Q: What does HSE06 give for As2 Ba1 Co1 Rh1 (I-4m2)?
A: The bulk elastic modulus is 87 GPa.

Q: What does r2SCAN give for BaZnOPo (P63mc)?
A: The lowest zone-centre optic mode frequency (negative when imaginary) is 32.70 cm-1.

Q: What does MGGAC give for Ca3Ga2As4 (C2/c)?
A: The effective mass of electrons is 0.43 m_e.

Task: estimate the TASK result for Cu1 Ga1 Hg2 Se4 (I-4).
Answer: computed minimum direct energy gap 0.157 eV

Q: What does LDA+SOC give for Re1 Se2 Te2 W1 (P3m1)?
A: The computed E_gap is 0.00 eV.

Q: What does HSE06+D3 give for Cl1 Sb1 Se1 (C2/m) (ε_biax = +1% in the (100) plane) (remark: without LO-TO splitting)?
A: The ω_max(Γ) is 241 cm-1.

Q: What does r2SCAN give for Co1 Ni3 Zr8 (P422)?
A: The formation energy from the elements is -0.28 eV atom⁻¹.

Task: estimate the HSE06 result for In4 O8 Si1 (C2/m).
Answer: lowest zone-centre optic mode frequency (negative when imaginary) -288.8 cm-1

Q: What does PBEsol give for Al2 B4 P1 Sb5 (P3m1)?
A: The average DOS within approximately ±0.4 eV of the Fermi level is 0.150 states/eV per atom, the Hill shear modulus is 50.39 GPa, the Young's modulus E in the Hill approximation is 126.6 GPa, the c11 is 153.5 GPa, the c12 is 51.75 GPa and the c13 is 42.16 GPa.

Q: What does GAM give for Ba3Y4O9 (R3)?
A: The volume per atom is 17.6 Å3/atom.

Task: estimate the PBEsol result for Ca1 Fe2 Ge4 Ir2 Sr1 (C222) (remark: doubtful: it relaxed to a cell whose proportions differ from the given one's by over 8%).
Answer: alloy formation enthalpy from the I-4m2 parent compounds CaIrFeGe2 and SrIrFeGe2 4.399 meV/atom, ν_VRH 0.276, polycrystalline longitudinal sound velocity 4.592 km/s, aggregate shear-wave velocity VS 2.554 km/s and Debye temperature from elastic constants 326.7 K

Task: estimate the r²SCAN+SOC result for Ba4ZnCd (Cmmm) (-1.5% biaxial strain in the (001) plane).
Answer: volume per atom 44.7 Å3/atom